Calculated properties

CuPS (P3$_{1}$, #144) / r²SCAN+rVV10 / net moment 0.00 μB per atom
CaAl2GeO6 (P21/c) / HSE06 / computed least direct gap 5.61 eV
CaCo$_{2}$GeO$_{6}$(2$\bar{1}$$\bar{1}$6) surface (R$\bar{3}$, #148), nonmagnetic calculation / r²SCAN+rVV10 / surface energy 1.39 J/m²
Li$_{3}$Lu$_{6}$Ag$_{3}$Mg$_{20}$S$_{32}$ (R32, #155) / HSE06 / computed least direct gap 3.25 eV
Mg$_{2}$Nb$_{3}$AlB$_{12}$ (P6/mmm, #191), spin-orbit: if heavy / linear response in r²SCAN / electron-phonon coupling λ 0.45
monazite-type CaSO4 (P21/c) / HSE06 / computed band gap 8.02 eV
La$_{2}$HAsO$_{2}$ (Cmcm, #63) / Meep, on r²SCAN+D4 with the gap of HSE06 / wire-grid extinction ratio at 193 nm 36.9 dB / wire-grid transmittance at 193 nm 23 %
Y14N9S5 (R-3m) / r²SCAN, for the best-conducting or the mean polarisation / energy of the lowest plasmon for the best-conducting or the mean polarisation 1.98 eV